DFT results

Formula & Space group & System & Theory & Remark & Result \\
\hline
Al$_2$NiRh (110) & P4/mmm & d$_{slab}$ = 4.2 Å & revPBE & - & average DOS within approximately ±0.2 eV of the Fermi level 0.577 states/eV per atom \\
Al$_2$Ru & - & (10$\bar{1}$0) slab, slab thickness ca. 15 Å, Miller indices {211} in the underlying cubic lattice, Ge substitution at the outermost Al positions & GGA-PBE & - & average DOS within approximately ±0.2 eV of the Fermi level 0.599 states/eV per atom \\
CoNiSi2 & Pmn21 & - & LDA & - & average DOS within approximately ±0.2 eV of the Fermi level 0.305 states/eV per atom \\
C49 TiSi2 & Cmcm & - & revPBE & - & average DOS within approximately ±0.2 eV of the Fermi level 0.262 states/eV per atom \\
Pb$_2$Ga$_2$ZrCa & Amm2 & - & LDA & - & average DOS within approximately ±0.2 eV of the Fermi level 0.550 states/eV per atom \\
VHfTe$_4$ & P2/m & two-dimensional crystal, 1L nanosheet & PBE+D3(BJ) & - & average DOS within approximately ±0.2 eV of the Fermi level 0.524 states/eV per atom; spin polarization P close to the Fermi level 56.73 %; largest local magnetic moment (spin contribution) 1.504 μ_B \\
β-cobalt (001) & - & d$_{slab}$ = 13.9 Å & GGA-PBEsol & - & average DOS within approximately ±0.2 eV of the Fermi level 1.143 states/eV per atom; spin polarization P close to the Fermi level -73.39 %; largest local magnetic moment (spin contribution) 1.840 μ_B \\
ZnPd & R$\bar{3}$m & - & GGA-PBEsol & - & average DOS within approximately ±0.2 eV of the Fermi level 0.368 states/eV per atom; average Fermi velocity 8.128 10⁵ m/s \\
TiGeSi & F222 & - & rSCAN & - & average DOS within approximately ±0.2 eV of the Fermi level 0.340 states/eV per atom \\
InGa4 & P4/nbm & (100) surface, 11.4 Å film & GGA-PBEsol & - & average DOS within approximately ±0.2 eV of the Fermi level 0.421 states/eV per atom \\
chromium monosilicide & P6$_3$/mmc & - & GGA-PBE & - & average DOS within approximately ±0.2 eV of the Fermi level 0.546 states/eV per atom; average Fermi velocity 2.225 10⁵ m/s; spin polarization P close to the Fermi level 44.70 %; largest local magnetic moment (spin contribution) 1.814 μ_B \\
InScNBi & P3m1 & - & revPBE & - & average DOS within approximately ±0.2 eV of the Fermi level 0.422 states/eV per atom; average Fermi velocity 4.158 10⁵ m/s \\
C40 tantalum disilicide (0001) & P6$_2$22 & d$_{slab}$ = 6.6 Å & GGA-PBE & - & average DOS within approximately ±0.2 eV of the Fermi level 0.885 states/eV per atom \\
MoHfC (11$\bar{2}$0) & P3m1 & d$_{slab}$ = 7.8 Å & RPBE & - & average DOS within approximately ±0.2 eV of the Fermi level 0.777 states/eV per atom \\
fcc titanium (001) & - & d$_{slab}$ = 8.1 Å & GGA-PBE & - & average DOS within approximately ±0.2 eV of the Fermi level 1.797 states/eV per atom \\
bcc niobium metal (311) & - & d$_{slab}$ = 4.0 Å & GGA-PBEsol & - & average DOS within approximately ±0.2 eV of the Fermi level 1.329 states/eV per atom \\
anti-ThCr2Si2-type BiGd$_2$O$_2$ (101) & - & d$_{slab}$ = 11.2 Å & GGA-PBEsol & doubtful & average DOS within approximately ±0.2 eV of the Fermi level 0.153 states/eV per atom; spin polarization P close to the Fermi level -36.84 % \\
ordered Ta$_{0.5}$Nb$_{0.5}$As$_{0.5}$P$_{0.5}$ (010) & Imm2 & d$_{slab}$ = 8.5 Å & PW91 & - & average DOS within approximately ±0.2 eV of the Fermi level 0.735 states/eV per atom \\
InYN$_2$ (110) & P4/mmm & d$_{slab}$ = 9.6 Å & vdW-DF-cx & doubtful & average DOS within approximately ±0.2 eV of the Fermi level 0.062 states/eV per atom \\
rutile-type chromium dioxide (100) & - & d$_{slab}$ = 6.6 Å & GGA-PBEsol & - & average DOS within approximately ±0.2 eV of the Fermi level 0.407 states/eV per atom; spin polarization P close to the Fermi level 99.85 % \\
LaRhSi3 & I4mm & (100) surface, 8.5 Å film & GGA-PBEsol & doubtful: the k-mesh, or the interpolation on it, may be too coarse & average DOS within approximately ±0.2 eV of the Fermi level 0.454 states/eV per atom \\
NbHf$_2$N$_3$ (001) & Immm & d$_{slab}$ = 9.5 Å & GGA-PBEsol & - & average DOS within approximately ±0.2 eV of the Fermi level 0.514 states/eV per atom \\
TiZrHfN$_3$ (11$\bar{2}$0) & P3m1 & d$_{slab}$ = 4.7 Å & optB88-vdW & - & average DOS within approximately ±0.2 eV of the Fermi level 0.618 states/eV per atom \\
TaSiC2 & R3m & (11-20) surface, 4.8 Å film & GGA-PBE & - & average DOS within approximately ±0.2 eV of the Fermi level 0.282 states/eV per atom \\